DFT results

When beta-Ga2Se3 (space group Cc, No. 9) is calculated with DFT-r2SCAN, the density is 4.95 g/cm^3, the E_hull (compound itself excluded from the hull) is -21 meV atom⁻¹ and the E_coh per atom is 3.36 eV atom⁻¹. In the lab, Ga2Se3 (phase not stated) shows a cohesive energy of 3.37 eV per atom (heats of formation).